With HSE06, we obtain for CuScZrSe4 (Imma) a calculated electronic band gap of 0.4 eV.

Calculations on CuCr2O6 (P-1) with HSE06 yield a calculated electronic band gap of 2.2 eV.

Calculations on Bi3B6O14 (P1) with HSE06 yield a calculated electronic band gap of 0.8 eV.

Calculations on C7H13O8N (P1) with HSE06 yield a calculated electronic band gap of 6.4 eV.

With r²SCAN, we obtain for CsThMo2O8Cl (P2_1/c) a calculated electronic band gap of 3.9 eV.

Calculations on MnH2Se2 (C2/m) with HSE06 yield a calculated electronic band gap of 0.0 eV.

Calculations on Bi2CuZrS5 (Cmc2_1) with r²SCAN+rVV10 yield a calculated electronic band gap of 0.0 eV.

With HSE06, we obtain for UPu4S10 (I4/m) a calculated electronic band gap of 1.0 eV.

Calculations on C19H11Cl2MnN3 (P-1) with r²SCAN+rVV10 yield a calculated electronic band gap of 1.1 eV.

With HSE06, we obtain for Ag3BiF6 (P21/c) a calculated electronic band gap of 3.9 eV.

With r²SCAN+rVV10, we obtain for CsTiPSe5 (P-1) a calculated electronic band gap of 1.1 eV.

With HSE06, we obtain for Cs3Pb2Cl7 (I4/mmm) a calculated electronic band gap of 3.1 eV.

Calculations on Hg2SnSe4 (I-42m) with r²SCAN+rVV10 yield a calculated electronic band gap of 0.6 eV.

With HSE06, we obtain for hexagonal GST124 (R-3m) a calculated electronic band gap of 0.5 eV.

Calculations on K3OsN3 (Cmcm) with HSE06 yield a calculated electronic band gap of 3.5 eV.

Calculations on K2AgPa2Se6 (C2/c) with r²SCAN+rVV10 yield a calculated electronic band gap of 0.0 eV.

Calculations on HfTaCAs (P-6m2) with r²SCAN yield a calculated electronic band gap of 0.0 eV.

Calculations on SrHoInCl6 (P-31c) with HSE06 (remark: 4f levels left out) yield a calculated electronic band gap of 4.5 eV.

With HSE06, we obtain for Ru2OBr8 (C2/m) a calculated electronic band gap of 0.8 eV.

Calculations on RbBaHgBi (F-43m) with HSE06 yield a calculated electronic band gap of 1.0 eV.

Calculations on Rb2Mg(SeO4)2·6H2O (P21/c) with HSE06 yield a calculated electronic band gap of 6.2 eV.

Calculations on MgGa4O7 (C2/c) with HSE06 yield a calculated electronic band gap of 4.5 eV.

With HSE06, we obtain for Ti3Ni7As4 (C2/m) a calculated electronic band gap of 0.0 eV.

Calculations on LiIn3As2Se2 (P-4m2) with HSE06 yield a calculated electronic band gap of 1.1 eV.